According to LAK on r2SCAN geometries, a Ga atom (bonded to 4 O; 3.95 Å from the defect) at interstitial H (charge +1; as a hydroxyl; nearest metals In at 2.6 Å, In at 2.7 Å, Zn at 2.8 Å, Zn at 3.0 Å and In at 3.1 Å) in low-density amorphous InGaZnO4 (5.53 g/cm³) (remark: such values missed their lab check; a learned potential made the glass) has a quadrupole coupling C_Q of ⁷¹Ga of -21.3 MHz. According to LAK on r2SCAN geometries, a Ga atom (bonded to 4 O; 3.55 Å from the defect) at an O vacancy holding one H (charge +1; as H on metal; the missing O was bonded to 1 In and 2 Ga; nearest metals Zn at 2.0 Å, In at 2.3 Å, Ga at 2.7 Å, Ga at 3.1 Å and Ga at 3.4 Å) in amorphous In-Ga-Zn oxide (In:Ga:Zn = 1:4:1) (remark: such values missed their lab check; a learned potential made the glass; includes a lasting rearrangement of the glass) has a quadrupole coupling C_Q of ⁷¹Ga of 15.8 MHz. According to HSE06 on r2SCAN geometries, a Ga atom (with a share of the trapped electrons; neighbours O at 1.83, 1.92 and 2.01 Å; nearest metal Ga at 2.55 Å; 2.94 Å from the defect) at interstitial H (charge -1; as a hydroxyl; nearest metals Ga at 2.5 Å, Ga at 2.6 Å, Ga at 2.9 Å, Ga at 3.0 Å and Zn at 3.2 Å) in amorphous In-Ga-Zn-O (In:Ga:Zn = 1:2:1) (remark: such values missed their lab check; a learned potential made the glass; metals trap two of the electrons, and in HSE06 such forms are almost never as stable as charge +1) has a quadrupole coupling C_Q of ⁷¹Ga of -27.6 MHz and a field-gradient asymmetry η of 0.55. At the HSE06 on r2SCAN geometries level, a Ga atom (with a share of the trapped electrons; neighbours O at 1.85, 1.87 and 1.97 Å; nearest metal Ga at 2.97 Å; 1.62 Å from the defect) at an O vacancy (charge 0; the missing O was bonded to 2 In and 1 Ga; nearest metals Ga at 1.6 Å, In at 2.0 Å, In at 2.2 Å, Ga at 3.0 Å and In at 3.5 Å) in amorphous indium-gallium oxide (3:1 In:Ga) (remark: such values missed their lab check; a learned potential made the glass) shows a quadrupole coupling C_Q of ⁷¹Ga of 15.9 MHz and a field-gradient asymmetry η of 0.47. According to r2SCAN, a Ga atom (bonded to 4 O; 3.10 Å from the defect) at an O vacancy holding one H (charge -1; as H on metal; the missing O was bonded to 3 Ga; nearest metals Ga at 1.6 Å, In at 1.8 Å, Ga at 2.1 Å, Ga at 3.1 Å and Ga at 3.4 Å) in amorphous In-Ga oxide (In:Ga = 1:5) (remark: such values missed their lab check; a learned potential made the glass; metals trap two of the electrons, and in HSE06 such forms are almost never as stable as charge +1; the sign means little, as η is near 1) has a quadrupole coupling C_Q of ⁷¹Ga of 22.8 MHz and a field-gradient asymmetry η of 0.96. According to r2SCAN, a Ga atom (bonded to 4 O; 3.09 Å from the defect) at interstitial H (charge +1; as a hydroxyl; nearest metals Ga at 2.4 Å, Ga at 2.5 Å, Ga at 2.7 Å, Ga at 3.1 Å and Ga at 3.3 Å) in amorphous Ga2O3 (a-Ga2O3) (remark: such values missed their lab check; a learned potential made the glass; includes a lasting rearrangement of the glass) has a quadrupole coupling C_Q of ⁷¹Ga of 29.0 MHz and a field-gradient asymmetry η of 0.39. According to LAK on r2SCAN geometries, a Ga atom (bonded to 5 O; 3.69 Å from the defect) at an O vacancy (charge +2; the missing O was bonded to 2 In and 2 Zn; nearest metals In at 2.0 Å, Zn at 2.4 Å, In at 2.7 Å, Zn at 2.8 Å and In at 3.4 Å) in amorphous In-Ga-Zn-O (In:Ga:Zn = 4:1:1) (remark: such values missed their lab check; a learned potential made the glass; includes a lasting rearrangement of the glass) has a quadrupole coupling C_Q of ⁷¹Ga of 19.2 MHz. According to LAK on r2SCAN geometries, a Ga atom (with a share of the trapped electrons; neighbours O at 1.87, 1.91 and 1.95 Å; nearest metal In at 2.63 Å; 1.64 Å from the defect) at an O vacancy holding one H (charge -1; as H on metal; the missing O was bonded to 2 In and 2 Zn; nearest metals Ga at 1.6 Å, In at 1.6 Å, Zn at 2.1 Å, Ga at 3.2 Å and Zn at 3.4 Å) in amorphous In-Ga-Zn-O (In:Ga:Zn = 3:1:1) (remark: such values missed their lab check; a learned potential made the glass; it may ionize in a larger cell; metals trap two of the electrons, and in HSE06 such forms are almost never as stable as charge +1) has a quadrupole coupling C_Q of ⁷¹Ga of -20.7 MHz and a field-gradient asymmetry η of 0.54.